When Sc3NiRh2 (space group P4/mmm) is calculated with r2SCAN, the N(EF) is 0.48 per eV per atom.
We ran r2SCAN on Ti4InPN2 (space group P-6m2) and found that its N(EF) is 0.41 per eV per atom.
We ran r2SCAN on delta-TiH2 (space group Fm-3m) and found that its N(EF) is 0.50 per eV per atom.
When Ti2TaNb3 (space group P-1) is calculated with r2SCAN, the N(EF) is 1.42 per eV per atom.
When SrPd8P2 (space group C2/m) is calculated with r2SCAN, the N(EF) is 0.37 per eV per atom.
When BaSr2CaIn4 (space group R-3m) is calculated with r2SCAN, the N(EF) is 0.50 per eV per atom.
When SrNiCuGa (space group R3m) is calculated with r2SCAN, the N(EF) is 0.49 per eV per atom.
We ran r2SCAN on Mg8IrIn2 (space group Immm) and found that its N(EF) is 0.30 per eV per atom.